r²SCAN predicts that Au at an Mo site in a-Mo2C (unweighted average over sites) (remark: not checked against measurements; a learned potential made the glass; some hops end in hardly any well; some hops differ from the host atom's; sites were chosen for an easy hop of the host's atom) has a ΔQ relative to Mo self-diffusion (ΔEm − Eb, vacancy mechanism, Eb > 0 for attraction) of -1.17 eV.